intermetallic TiRh₃Al₂ [P4/mmm] by r²SCAN → interband ε2 (0.5 eV) 28, interband ε2 (0.75 eV) 27, interband ε2 (1 eV) 28, interband ε2 (1.25 eV) 24, interband ε2 (1.5 eV) 19, interband ε2 (2 eV) 14
intermetallic Cu₄Au₄Zn [I4/mmm] by r²SCAN → mean Bader basin volume (Cu) 11.5 Å³, mean Bader basin volume (Au) 18.3 Å³, mean Bader basin volume (Zn) 11.2 Å³
LaMgFeSnO6 [Pc] by r2SCAN+U → mean Bader charge (La) 2.14 e, mean Bader charge (Mg) 1.77 e, mean Bader charge (Fe) 1.93 e, mean Bader charge (Sn) 2.51 e, mean Bader charge (O) -1.39 e
intermetallic ScTiPt₆ [P4/mmm] by r²SCAN (remark: metallic, and in good metals electrons carry most of the heat) → bulk over shear modulus 2.19, longitudinal sound speed 4.75 km/s, transverse sound speed 2.53 km/s, mean sound speed 2.83 km/s, Debye temperature 338 K, minimum lattice thermal conductivity 0.88 W/(m K)
K4Be3O5 [C2/c] by r²SCAN → distance to the next valence band 0.00 eV
O8 P2 Sn1 V1 [P2₁/m] by r2SCAN+U → formation energy -2.32 eV per atom
Rb₂Cu₂ThSe₄ (rubidium copper thorium selenide) [C2/m] by r2SCAN+rVV10 shifted to the HSE06 gap → calculated onset above band gap 0.57 eV, onset of direct absorption at 10 per μm 3.16 eV, direct absorption at 589 nm 0.79 per μm, efficiency of an ideal solar cell 0.5 μm thick by direct absorption 15.4 %
C₁₁H₁₅NO₂ [P2₁] by r2SCAN+rVV10 → electron effective mass 3.90 electron masses
Co1 Cu1 Li2 O8 P2 [P2₁/m] by r2SCAN+U → energy above hull 11 meV/atom, density 3.84 g/cm³
WMoS₄ (tungsten molybdenum sulfide) [Cmm2] by r2SCAN+rVV10 → hole mass (along a) 0.68 m_e, hole mass (along b) 0.78 m_e, hole mass (along c) 0.89 m_e
Cs₂CuMoS₄ (cesium copper molybdenum sulfide) [Fddd] by r2SCAN+rVV10 → energy above hull 11 meV/atom, cohesive energy 4.03 eV/atom, density 3.90 g/cm³
La₂Pt₄BiSb₃ (lanthanum platinum bismuth antimonide) [P4̄m2] by r²SCAN → interband ε2 (0.5 eV) 70, interband ε2 (0.75 eV) 48, interband ε2 (1 eV) 26, interband ε2 (1.25 eV) 18, interband ε2 (1.5 eV) 19, interband ε2 (2 eV) 17
Cs2YGaI6 [Fm-3m] by HSE → calculated band gap 3.22 eV
N2 Si1 Sr1 [P2₁/c] by r²SCAN → electron density of states mass 0.46 m_e, effective density of conduction states at 300 K 7.9e+18 per cm³, distance to the next conduction band 0.49 eV, hole mass 1.2 m_e, hole density of states mass 1.7 m_e, effective density of valence states at 300 K 5.5e+19 per cm³
HfPd2Pt [I4/mmm] by r²SCAN → colour CIELAB (L*) 75, colour CIELAB (a*) 0.00, colour CIELAB (b*) -5, colour CIELAB (C*) 5
F9 Sb1 Sn3 [Pbcm] by r2SCAN shifted to the HSE06 gap → refractive index at 589 nm (along a) 1.78, refractive index at 589 nm (along b) 1.82, refractive index at 589 nm (along c) 1.87